With DFT-PBEsol, we obtain for the (11-20) hexagonal TiCuGe surface [#186] (slab thickness = 8.1 Å) a density of states within about 0.2 eV of the Fermi level of 0.733 states/eV per atom.
Calculations on the (110) tetragonal Al3Zn surface [#123] (slab thickness = 10.0 Å) with DFT-PBEsol (remark: doubtful) yield a density of states within about 0.2 eV of the Fermi level of 0.346 states/eV per atom.
With HISS, we obtain for the (11-20) body-centered cubic vanadium surface (slab thickness = 10.7 Å) a density of states within about 0.2 eV of the Fermi level of 1.034 states/eV per atom.
With r2SCAN+D3(BJ), we obtain for V2RhPd2 [I4/mmm] a density of states within about 0.2 eV of the Fermi level of 0.692 states/eV per atom.
Calculations on the (110) tetragonal NiRu2GeSi2 surface [#123] (slab thickness = 8.4 Å) with BEEF-vdW yield a density of states within about 0.2 eV of the Fermi level of 0.478 states/eV per atom.
Calculations on rhombohedral Pd2MgSr [#166] with BLYP yield a density of states within about 0.2 eV of the Fermi level of 0.400 states/eV per atom and a mean Fermi velocity of 5.933 10⁵ m/s.
With WC, we obtain for the (110) tetragonal ordered Ba0.5Sr0.25Ca0.25 surface [#99] (slab thickness = 10.1 Å) a density of states within about 0.2 eV of the Fermi level of 0.854 states/eV per atom.
With DFT-r2SCAN, we obtain for the (100) tetragonal Zn2Pd2Ca surface [#139] (slab thickness = 8.2 Å) a density of states within about 0.2 eV of the Fermi level of 0.357 states/eV per atom.
With r2SCAN+SOC, we obtain for the (100) surface of Y2Pd2In [P4/mbm] (3.8 Å film) a density of states within about 0.2 eV of the Fermi level of 0.695 states/eV per atom.
Calculations on the (101) tetragonal SnV8 surface [#139] (slab thickness = 5.8 Å) with DFT-HSE06 yield a density of states within about 0.2 eV of the Fermi level of 0.730 states/eV per atom.
Calculations on orthorhombic NiPd2 [#71] with DFT-HSE06 yield a density of states within about 0.2 eV of the Fermi level of 0.458 states/eV per atom, a spin polarisation near the Fermi level of -56.56 % and a largest spin moment on one atom of 1.381 μB.
Calculations on the (010) surface of La8AgCu2 [C2/m] (7.7 Å film) with DFT-PBEsol yield a density of states within about 0.2 eV of the Fermi level of 1.505 states/eV per atom.